DFT results

Q: What does r2SCAN+rVV10 give for Sr/W co-substituted HfO2 (monoclinic, P21/c) with cation fractions of 3.12% and 3.12%, respectively (fully relaxed, single Hf30SrWO64 SQS) (remark: not checked against measurements)?
A: The B_VRH is 176 GPa and the shear modulus G (VRH) is 100 GPa.

Task: estimate the LDA result for HfO2:(Mg,Mo) in the polar Pca2₁ phase, on 6.25% and 6.25% of cation sites respectively (fully relaxed, single Hf28Mg2Mo2O64 SQS) (remark: not checked against measurements).
Answer: B_VRH 217 GPa and shear modulus G (VRH) 110 GPa

Task: estimate the r2SCAN+rVV10 result for HfO2:(Mg,Ta) in the polar Pca2₁ phase, on 3.12% and 6.25% of cation sites respectively (fully relaxed, single Hf29Ta2MgO64 SQS) (remark: not checked against measurements).
Answer: B_VRH 222 GPa and shear modulus G (VRH) 118 GPa